Calculations on Be$_{2}$CdSe$_{3}$ (space group Cc) with r²SCAN yield an energy of formation of -0.84 eV per atom.
With DFT-LDA, we obtain for InScZr$_{4}$ (space group Cmmm) (remark: doubtful: it includes the strain energy of another functional's geometry) an energy of formation of -0.21 eV per atom.
Calculations on BiPZn (space group I2$_{1}$2$_{1}$2$_{1}$) with r²SCAN+SOC yield a density of states within about 0.2 eV of the Fermi level of 0.022 states/eV per atom.
With DFT-LDA, we obtain for Ga4AlSb4As (space group I-4m2) a lowest optical phonon at the zone centre (negative if imaginary) of 47.65 cm⁻¹.
With GGA-PBEsol, we obtain for Ba2Sb (space group Fm-3m) (remark: without LO-TO splitting) a top optical phonon of 108 cm⁻¹.
With r²SCAN, we obtain for Cd$_{4}$Mg$_{3}$Se$_{2}$Te$_{5}$ (space group R3m) (in the unit cell of Hg$_{4}$Mg$_{3}$Se$_{2}$Te$_{5}$) a lowest optical phonon at the zone centre (negative if imaginary) of 17.85 cm⁻¹.
Calculations on Co$_{2}$Fe$_{3}$Ni (space group Cmmm) (in the unit cell of Fe$_{3}$PtCo$_{2}$) with GGA-PBEsol yield a lowest optical phonon at the zone centre (negative if imaginary) of 145.4 cm⁻¹.
Calculations on Nb$_{2}$Pt (space group I4/mcm) (+1.6% isotropic strain within the (001) plane) with r²SCAN+SOC yield a density of states within about 0.2 eV of the Fermi level of 0.836 states/eV per atom, an energy relative to the unstrained cell of 12.25 meV/atom and a mean in-plane stress, positive in tension of 6.818 GPa.